At the GGA-PBE level, a Hg-on-Ag substitution (next to 3 Br and 3 Cl) in Ag3ClBr2 (space group P-3m1) (1 in 12) (remark: doubtful) shows a M_tot per cell of 0.102 μ_B and a largest atomic spin magnetic moment of 0.032 μ_B.
According to GGA-PBE, a Cl-on-S substitution (next to 3 Cd and 1 Mn) in Cd2MnS3 (space group P3m1) (1 in 12) (remark: not the ground state; doubtful: the moment doesn't fit the electron count, so bands are partly filled on this k-mesh) has a M_tot per cell of 19.13 μ_B and a largest atomic spin magnetic moment of 4.109 μ_B.
At the LDA level, Ga substituting for Mg (site 5 of 5) in CaMg5Te6 (space group Cm) (10% Ga) (remark: doubtful) shows a M_tot per cell of 0.317 μ_B and a largest atomic spin magnetic moment of 0.073 μ_B.
According to GGA-PBEsol, Pb substituting for In in ScInGa2O6 (space group R3) (1 in 4) has a M_tot per cell of 0.926 μ_B and a largest atomic spin magnetic moment of 0.130 μ_B.
According to GGA-PBE, a neutral missing N atom (site 1 of 8) in GeSi5N8 (space group Pm) (28-atom cell) (remark: doubtful) has a M_tot per cell of 0.956 μ_B.
At the r²SCAN level, a neutral missing Mg atom (site 2 of 2) in Mg5ZnO6 (space group P31m) (36-atom cell) shows a M_tot per cell of 2 μ_B and a largest atomic spin magnetic moment of 0.338 μ_B.
At the GGA-PBE level, a neutral missing Zn atom in wurtzite ZnS (under -0.5% of biaxial strain in the (0001) plane, 36-atom cell) (remark: doubtful: the moment doesn't fit the electron count, so bands are partly filled on this k-mesh) shows a M_tot per cell of 1.24 μ_B and a largest atomic spin magnetic moment of 0.133 μ_B.
At the GGA-PBEsol level, a Sr-on-K substitution in K2PdCl4 (space group P4/mmm) (1 in 8) (remark: doubtful) shows a M_tot per cell of 0.369 μ_B and a largest atomic spin magnetic moment of 0.051 μ_B.
At the GGA-PBEsol level, a neutral N vacancy (site 2 of 2) in β-Si3N4 (space group P63/m) (42-atom cell) (remark: doubtful: the moment doesn't fit the electron count, so bands are partly filled on this k-mesh) shows a M_tot per cell of 0.555 μ_B and a largest atomic spin magnetic moment of 0.078 μ_B.
According to r2SCAN+D3(BJ), a neutral Cs vacancy in Cs2PtCl6 (space group Fm-3m) (36-atom cell) has a M_tot per cell of 1 μ_B and a largest atomic spin magnetic moment of 0.090 μ_B.
According to GGA-PBE, P substituting for O (site 2 of 2) in Na2LiRh3O6 (space group C2/m) (1 in 18) has a M_tot per cell of 0.999 μ_B and a largest atomic spin magnetic moment of 0.123 μ_B.
According to PBEsol+D3(BJ), a Sb-on-Ge substitution (site 2 of 2) in Ge3SiO8 (space group C2) (1 in 6) has a M_tot per cell of 1 μ_B and a largest atomic spin magnetic moment of 0.213 μ_B.
At the r²SCAN level, a neutral missing Si atom (site 2 of 2) in SnSi3O8 (space group Cmmm) (24-atom cell) shows a M_tot per cell of 4.001 μ_B and a largest atomic spin magnetic moment of 0.568 μ_B.
According to PBE+D4, As substituting for Se in β-GaSe (space group P63/mmc) (1 in 16) (remark: doubtful) has a M_tot per cell of 0.212 μ_B and a largest atomic spin magnetic moment of 0.060 μ_B.
According to PBE+D3(BJ), a neutral missing Ge atom (site 1 of 2) in GeSi2N4 (space group Pm) (28-atom cell) has a M_tot per cell of 4 μ_B and a largest atomic spin magnetic moment of 0.662 μ_B.
At the PBE+D3(BJ) level, a Fe-on-Ga substitution in InGaSe2 (space group P-3m1) (under -1.2% of biaxial strain in the (0001) plane, 12.5% Fe) (remark: doubtful) shows a M_tot per cell of 3 μ_B and a largest atomic spin magnetic moment of 2.783 μ_B.
At the WC level, a Ca-on-Na substitution in NaLaTi2O6 (space group I-42m) (1 in 4) (remark: doubtful) shows a M_tot per cell of 0.004 μ_B and a largest atomic spin magnetic moment of 0.000 μ_B.
At the PBEsol+D3(BJ) level, a N-on-O substitution (next to 3 Al and 1 Ga) in β-GaAlO3 (16.7% N) shows a M_tot per cell of 1 μ_B and a largest atomic spin magnetic moment of 0.568 μ_B.
At the HSE level, a neutral missing Ga atom in a sheet of InGaS2 (36-atom cell) (remark: doubtful) shows a M_tot per cell of 1 μ_B.
At the HSE level, a Cu-on-Zn substitution in Mg3ZnO4 (space group Pm-3m) (1 in 4) (remark: doubtful) shows a M_tot per cell of 1 μ_B and a largest atomic spin magnetic moment of 0.673 μ_B.
According to PBE+D3(BJ), an Al-on-Ge substitution in SnGeO4 (space group Pc) (1 in 4) has a M_tot per cell of 1 μ_B and a largest atomic spin magnetic moment of 0.362 μ_B.
At the PBE0 level, an In-on-Zn substitution (next to 4 S) in CdZnSSe (space group P3m1) (12.5% In) (remark: doubtful) shows a M_tot per cell of 0.000 μ_B and a largest atomic spin magnetic moment of 0.000 μ_B.
At the GGA-PBEsol level, a neutral Zr interstitial in zinc blende ZrC (space group F-43m) (32-atom cell) (remark: doubtful: the moment doesn't fit the electron count, so bands are partly filled on this k-mesh) shows a M_tot per cell of 1.762 μ_B and a largest atomic spin magnetic moment of 0.230 μ_B.
According to r²SCAN, a Fe-on-Zn substitution (site 2 of 2) in Mg2CdZn2O5 (space group R3m) (16.7% Fe) (remark: doubtful: the moment doesn't fit the electron count, so bands are partly filled on this k-mesh) has a M_tot per cell of 4.559 μ_B and a largest atomic spin magnetic moment of 3.840 μ_B.